First-principles data

formula, space group, method, result
orthorhombic K3BiP2S8, "P2_12_12_1, orthorhombic", r²SCAN, "bandgap (r2SCAN, SOC not included) 2.25 eV"
K2Na2Eu4Nb2O13, C2/c, r²SCAN, electric field gradient Vzz at K 1.37 ×10²¹ V/m²; EFG asymmetry (K) 0.67; unsigned quadrupole coupling constant (QCC) of K 1.99 MHz; highest-frequency K NQR line 1.07 MHz; electric field gradient Vzz at Na 0.72 ×10²¹ V/m²; EFG asymmetry (Na) 0.23
SrCaGa4, Imm2, r²SCAN, single-crystal elastic constant C11 97.3 GPa; single-crystal elastic constant C12 25.3 GPa; single-crystal elastic constant C13 35.4 GPa; single-crystal elastic constant C22 93.7 GPa; single-crystal elastic constant C23 31.0 GPa; single-crystal elastic constant C33 87.2 GPa
monoclinic La4IrAsTe2, "P2/m, monoclinic", r²SCAN+rVV10, Te 5p PDOS at EF (states/eV/Te atom) 0.081
cubic CoZr6Br15, "Im-3m, cubic", r²SCAN+rVV10, total magnetic moment per atom 0.0 Bohr magnetons per atom
tetragonal V6Au2CN, "P4/mmm, tetragonal", r²SCAN, logarithmic derivative of the magnetic moment with respect to volume 2.37; bulk modulus B 192 GPa
Y4Pt5Cu, C2/m, r²SCAN, ε1 at 633 nm 0.53; ε2 at 633 nm 15
cubic MoCr4Ir, "F-43m, cubic", r²SCAN, single-crystal elastic constant C11 340 GPa; single-crystal elastic constant C12 214 GPa; single-crystal elastic constant C44 141 GPa
tetragonal La2CoNi3Ge4, "P-4m2, tetragonal", r²SCAN, bulk elastic modulus 116 GPa
tetragonal NiAl8, "I4/mmm, tetragonal", r²SCAN, CIE L* 90; CIELAB red-green coordinate a* 1; yellowness (b*) 1; C*ab 1
monoclinic C14H15N3O, "P2_1, monoclinic", r²SCAN+rVV10, formation energy relative to the convex hull 157 meV/atom; energy of cohesion 4.97 eV/atom; theoretical density 1.38 g/cm3
tetragonal Rb4CrS4, "P4_2/nmc, tetragonal", r²SCAN+rVV10, average electron effective mass 2.90 m_e
FrOCN, Ima2, r²SCAN, dNN(C–N) 1.19 angstrom; dNN(C–O) 1.22 angstrom; dNN(Fr–O) 3.31 angstrom
C4H10SeSn, P21/c, r²SCAN+rVV10, formation energy relative to the convex hull 240 meV/atom; energy of cohesion 3.79 eV/atom; theoretical density 2.51 g/cm3; formation energy with SOC -0.021 eV/atom
trigonal Li2PuF6, "P-31m, trigonal", r²SCAN+U, spin splitting between the valence band edges 1.81 eV; opposite-spin conduction band edge above the CBM 0.97 eV
orthorhombic Sr3NbAs4, "Pnma, orthorhombic", r²SCAN+rVV10, dNN(Nb–As) 2.40 angstrom; dNN(Sr–As) 3.05 angstrom
Hf2Sn, Cmmm, r²SCAN, unscreened intraband plasma energy 3.37 eV; lowest of the three principal unscreened plasma energies 3.20 eV; lowest plasmon energy 16.85 eV; fraction of incident sunlight absorbed by an opaque specimen 43 %; light transmittance τv of a 10 nm layer 22 %; width of the photon-energy range with hyperbolic dispersion 0.00 eV
trigonal Y2PCl2, "P-3m1, trigonal", r²SCAN+rVV10, Bader volume averaged over Y sites 15.2 Å^3; Bader volume averaged over P sites 29.5 Å^3; Bader volume averaged over Cl sites 31.6 Å^3
orthorhombic La2CoPt, "Amm2, orthorhombic", r²SCAN, electronic density of states N(EF) with SO coupling 0.59 per eV per atom; SOC-corrected cohesive energy 4.91 eV/atom
monoclinic V4Cr2Ga3C3, "C2/c, monoclinic", r²SCAN, ρλ along the worst axis 56.1 ×10⁻¹⁶ Ω m²
HfPdCuSi2, I-4m2, r²SCAN, reflectance at 450 nm 50 %; reflectance at 550 nm 52 %; reflectance at 633 nm 50 %; reflectance at 650 nm 48 %
tetragonal MnCu4Au5, "P4/mmm, tetragonal", r²SCAN, theoretical density 14.4 g/cm3
orthorhombic La2Pt9In, "Cmmm, orthorhombic", r²SCAN, average partial charge on lanthanum by Bader partitioning 1.77 e; average partial charge on platinum by Bader partitioning -0.48 e; average partial charge on indium by Bader partitioning 0.83 e
tetragonal Ca2Ni4SiP3, "P4mm, tetragonal", r²SCAN, Bader volume averaged over Ca sites 12.0 Å^3; Bader volume averaged over Ni sites 12.6 Å^3; Bader volume averaged over Si sites 14.8 Å^3; Bader volume averaged over P sites 18.0 Å^3
monoclinic La4Ni2GaGe4, "C2/m, monoclinic", r²SCAN, reflectance at 450 nm 48 %; reflectance at 550 nm 50 %; reflectance at 633 nm 52 %; reflectance at 650 nm 52 %
CaPtBi, P63mc, r²SCAN, CIE L* 68; CIELAB red-green coordinate a* 0.00; yellowness (b*) -8; C*ab 8
rhombohedral UOSeI, "R3m, rhombohedral", r²SCAN+rVV10 shifted to the HSE06 gap, ordinary-ray index of refraction at a wavelength of 589 nm 3.31; nc(589 nm) 3.60
triclinic C20H28N2O4, "P-1, triclinic", r²SCAN+SOC, valence-band spin-splitting energy 0.00 meV; linear spin-splitting coefficient for holes 0.00 eV Å; spin-orbit-induced spin splitting in the conduction band 0.00 meV; CB spin-splitting coefficient α 0.00 eV Å
monoclinic Li3RuO4, "P2/c, monoclinic", r²SCAN, single-crystal elastic constant C11 171 GPa; single-crystal elastic constant C12 51.8 GPa; single-crystal elastic constant C13 47.3 GPa; single-crystal elastic constant C22 203 GPa; single-crystal elastic constant C23 50.7 GPa; single-crystal elastic constant C33 228 GPa
tetragonal Cu2TaSe4, "P-42m, tetragonal", r²SCAN+rVV10, total magnetic moment per atom 0.1 Bohr magnetons per atom
Ca2Cu4GaSn3, P-4m2, r²SCAN, width of the photon-energy range with hyperbolic dispersion 0.00 eV; avg. Im ε_inter for λ from 800 to 2500 nm 25
MgPtAl2, Cmcm, r²SCAN, electronic DOS at the Fermi energy 0.32 per eV per atom